* chalcopyrite BeCN2 in I-42d: HSE06 hybrid DFT calculated smallest direct gap 5.203 eV, G<sub>Hill</sub> 318.2 GPa, Young's modulus (Voigt–Reuss–Hill average) 731.0 GPa, c<sub>11</sub> 685.9 GPa, c<sub>12</sub> 114.2 GPa, c<sub>13</sub> 226.8 GPa
* SiF4 in C2/c: DD-r²SCANH calculated smallest direct gap 15.49 eV